{"compound": "a-Sc2O3", "system": "one Kr atom, at one cell's bottleneck, in a ring of 4 Sc and 4 O atoms, centred 1.62 Å from the nearest atom of the undisturbed glass, closest contact Kr to O 2.41 Å, at the transition state", "method": "r2SCAN+rVV10", "remark": "a learned potential made the glass; bonds of the glass change; a lower path may be missing", "Bader atomic charge Q(Kr) [e]": -0.02, "maximum displacement d_max of any glass atom [Å]": 1.06, "host strain energy [eV]": 3.01}